Computed values

crystal, symmetry, case, theory, remark, result
LiSrSb, P4/nmm, -, r2SCAN meta-GGA, without LO-TO splitting, highest zone-center phonon frequency 356 cm⁻¹
NaTl3Br4, Cmmm, "+3% uniaxial strain along [010], other dimensions held", r2SCAN meta-GGA, without LO-TO splitting, highest zone-center phonon frequency 114 cm⁻¹
MgLa2, Cmcm, -, PET-MAD-S 1.6 (machine-learned potential), doubtful: it relaxed to a cell whose proportions differ from the given one's by over 8%; without LO-TO splitting, highest zone-center phonon frequency 227 cm⁻¹
Rb2SrO2, P-3m1, -, HSE06 hybrid DFT, -, theoretical band gap 0.96 eV
Mg2CdSc6Zn3, Cmmm, -, HSE06 hybrid DFT, -, formation energy -0.27 eV per atom
TlSiS3, P-31m, -, PET-OMat-S+D3(BJ) (machine-learned potential), -, shear modulus (Hill average) 12.85 GPa; Young's modulus (Hill average) 32.87 GPa; elastic constant C11 86.47 GPa; elastic constant C12 30.97 GPa; elastic constant C13 9.27 GPa; elastic constant C33 18.85 GPa
Hf2RuPd, Fm-3m, -, r2SCAN meta-GGA, -, lattice constant a 6.541 Å; density 13.39 g/cm³; mean distance to the nearest neighbour 2.832 Å
RuPdNi2, P4/mmm, -, HSE06 hybrid DFT, "doubtful: a missing or small moment may come from starting with too little spin, or none", elastic constant C13 204.6 GPa; elastic constant C33 278.9 GPa; elastic constant C44 144.3 GPa
KNa2P, Pmmn, -0.75% biaxial strain in the (001) plane, r2SCAN meta-GGA, -, theoretical smallest direct gap 0.703 eV
CaNbO3, R3c, -, MACE-MPA-0 (machine-learned potential), -, elastic constant C44 80.66 GPa; Poisson's ratio (Hill average) 0.332; longitudinal speed of sound in a polycrystal 7.479 km/s; transverse speed of sound in a polycrystal 3.748 km/s; elastic Debye temperature 534.7 K
monoclinic AlNbO4, -, -, DFT-LDA, -, formation energy -3.23 eV per atom
VTiSi2C4, P3m1, on the lattice of WTiSi2C4, r2SCAN meta-GGA, -, lowest optical phonon at the zone centre (negative if imaginary) 100.2 cm⁻¹